DFT results

PBEsol gives the strontium silver antimonide SrAgSb (P-6m2) a N(E) within ~0.2 eV of EF of 0.167 states/eV per atom, a Hill-averaged shear modulus GH of 29.72 GPa, an E_VRH of 74.37 GPa, an elastic stiffness c11 of 122.0 GPa, an elastic stiffness c12 of 48.47 GPa and an elastic stiffness c13 of 23.01 GPa.
PBEsol gives the potassium tantalum nitride KTaN2 (Fd-3m) a formation energy of -0.83 eV atom⁻¹.
r²SCAN+rVV10 gives AlB5N4P2 (P-6m2) a me* of 0.39 m_e.
HSE06+D3(BJ) predicts that CH7F5N6O2S (P-1) (at 1 GPa) (remark: doubtful) has a me* of 8.81 m_e.
LDA gives SbAs3Se6 (P2_1/m) (remark: doubtful: it includes the strain energy of another functional's geometry) a formation energy of -0.12 eV atom⁻¹.
PET-MAD-S 1.6+D3(BJ) (machine-learned potential) predicts that ordered Mg0.25Cd0.25Hg0.5Se (R3m) has a formation energy of -0.67 eV atom⁻¹.
r²SCAN-L predicts that the cesium technetium fluoride Cs2TcF6 (P-3m1) (+1.5% shear, axes [1-100] and [0001]) (remark: doubtful: the average over energy may be far from the value at the Fermi level itself, and can even change the other way) has a N(E) within ~0.2 eV of EF of 1.829 states/eV per atom.
r2SCAN gives AgCNO (Pnnm) a me* of 0.77 m_e.